When the aqueous cleavage of the Si-N bond of SiF3-N(SiH3)2 (a cluster model of silicon nitride) by OH⁻ with N(CH3)4⁺ (3 further explicit waters, etchant at 1 mol/L, its parts already together, associative path) is calculated with ωB97M-V/SMD//B3LYP-D4 (remark: this method missed its lab check; the change with temperature is unreliable; ωB97M-V's Si-N barriers are far below those from measured etch rates), the activation free energy at 80 °C (largest rise from the reactants or any earlier minimum) is 87.0 kJ mol⁻¹ and the log10 of the pseudo-first-order Eyring rate constant per bond in s⁻¹ at 80 °C and 1 mol/L preassociated etchant is 0.0. When Al-doped rutile TiO2 with 2 Al replacing Ti and 1 O vacancy per 16 formula units (most stable configuration found, (110)-oriented film pseudomorphic on SnO2, P1 symmetry) is calculated with GGA-PBEsol (remark: not checked against measurements; the rutile cell can't hold a distortion that may lower it; for one orientation of the dopants), the strain-induced energy change ΔE from the zero-stress state is 305.5 meV per formula unit, the ⟨σ_∥⟩ (tension positive) is 14.6 GPa, the in-plane strain imposed via the basal lattice parameter (positive = tensile) is 4.13 % and the in-plane film strain due to the mismatch in c (positive if tensile) is 9.50 %. We ran PBE0-D3(BJ)//ωB97X-D3(BJ) on the gas-phase ion-pair formation e⁻ + NiCl2(NH3) → NiCl(NH3)⁺ + Cl⁻ + e⁻ (remark: not checked against measurements) and found that its E_th (thermochemical, 0 K) is 7.56 eV. We ran r²SCAN+rVV10 on an O atom (in C5H7O2; bonded to C, and to Al of the surface; O-C 1.41 Å, O-surface Al 1.76 Å) of reacted acetylacetone (enol) (split into C5H7O2 (on Al and N) and H (on N)) on clean (10-10) surface of AlN (surface coverage 1.08 nm⁻²) (remark: other products may be lower) and found that its vertical offset Δz from the highest non-H atom of the pre-adsorption surface is 1.5 angstrom.